compound	space group	case	theory	average DOS within approximately ±0.4 eV of the Fermi level [states/eV per atom]	spin polarization around the Fermi energy [%]	net spin magnetisation per cell [μB]	max. atomic spin moment ms [μB]
tetragonal TaVO4	I-4m2, tetragonal	neutral vacant vanadium site, 30-atom cell	HSE06	0.054	99.97	5	1.076